Crystal	Symmetry	Case	Functional	Remark	Average electron effective mass [m_0]	experiment
ordered MoSe<sub>0.75</sub>Te<sub>1.25</sub>	P3m1	-	PBE	-	0.59	-
ordered Mg<sub>0.5</sub>Zn<sub>0.5</sub>O	Pm	ε<sub>biax</sub> = +2% in the (010) plane, all other strains zero	PBE	-	0.26	-
Sr<sub>2</sub>ZrPbO<sub>6</sub>	P4mm	-	PBE	-	0.25	-
Sr<sub>2</sub>MgPb<sub>2</sub>O<sub>7</sub>	P-42<sub>1</sub>m	-	PBE+D3(BJ)	-	0.38	-
YInO3	R32	-	LDA	-	0.33	-
SiCN<sub>2</sub>H<sub>5</sub>BrCl<sub>2</sub>	Pmm2	under 2 GPa pressure	rev-vdW-DF2	-	0.28	-
BiCl<sub>3</sub>	-	2D sheet	LDA	-	0.70	-
InScZnO<sub>4</sub>	R3m	+2% uniaxial deformation along [11-20]	LDA	-	0.27	-
Mo4Se7Te	Pm	-	LDA	doubtful	0.81	-
Mn2AsCl	P-6m2	-	PBE+rVV10L	-	1.69	-
SnMgSiGeN4	Cm	-	LDA	-	0.53	-
TiSiC<sub>2</sub>	R3m	+0.8% uniaxial deformation along [11-20]	GLLB-SC	doubtful: the k-points may have missed a band edge, or a crossing of bands	1.13	-
ordered GeS<sub>0.5</sub>Se<sub>1.5</sub>	C2	-	r2SCAN	-	0.82	-
xanthoconite (Ag<sub>3</sub>AsS<sub>3</sub>)	-	under uniaxial strain of -3% in the [001] direction, other dimensions fixed	PBE+D3	doubtful	0.88	-
ordered Mo<sub>0.75</sub>W<sub>0.25</sub>S<sub>2</sub>	Imm2	+0.75% uniaxial deformation along [001]	PBE	doubtful	0.59	-
Ba<sub>4</sub>PdO<sub>6</sub>	R-3c	biaxial ε<sub>∥</sub> = +0.8%, (10-10) plane	LAK	doubtful	2.46	-
Cd<sub>2</sub>ZnTe<sub>3</sub>	Imm2	ε<sub>biax</sub> = -3% in the (010) plane, all other strains zero	PW91	-	0.08	-
ordered Sn<sub>0.5</sub>Si<sub>0.5</sub>O<sub>2</sub>	C2	-	PBE	-	0.67	-
high quartz (SiO<sub>2</sub>)	-	-	r2SCAN	-	0.52	SiO2 (amorphous): electron mass = 0.5 m_e (film, tunnelling effective mass, thermally grown thin oxide, Fowler-Nordheim tunnelling)
LiAgO	P-42m	-	PBE	-	0.63	-
Mg<sub>2</sub>SnGeO<sub>6</sub>	R3	biaxial ε<sub>∥</sub> = +1%, (0001) plane	rSCAN	-	0.31	-
TiSi<sub>2</sub>O<sub>6</sub>	C222	ε<sub>biax</sub> = +1.5% in the (001) plane, all other strains zero	r2SCAN	-	3.32	-
Lu<sub>2</sub>GaAlO<sub>6</sub>	R3	-	r2SCAN	-	0.39	-
MgZnGe<sub>2</sub>O<sub>6</sub>	R3	-	PW91	-	0.28	-